Calculated properties

We ran a mean-field microkinetic model on optB88-vdW//rev-vdW-DF2 (worse than guessing on published processes) on thermal ALD of Rh on Rh(111) from RhH(PF3)4, then H2O2 (doses: 10 Pa for 2 s then 100 Pa for 10 s, with 5 s purges) (remark: this model missed its lab check; unlimited, CVD-like growth from an endless supply of gas) and found that its net Rh growth per cycle at 100 °C is 1.7 atoms/nm².